{"formula": "In2ZrBr6", "sg": "R-3", "xc": "rev-vdW-DF2", "mean electron effective mass [electron masses]": 1.67}
{"formula": "Pb6STe5", "sg": "P-3m1", "xc": "optPBE-vdW", "remark": "doubtful", "mean electron effective mass [electron masses]": 0.14}